PBEsol run on tetragonal terbium manganese boride (TbMn2B2) in I4/mmm, No. 139 (remark: not the ground state) finished: average DOS within approximately ±0.2 eV of the Fermi level = 2.192 states/eV per atom, spin polarization near the Fermi level = -51.63 %, GH = 54.15 GPa, Hill-averaged Young's modulus = 145.2 GPa, c11 = 217.2 GPa, c12 = 211.1 GPa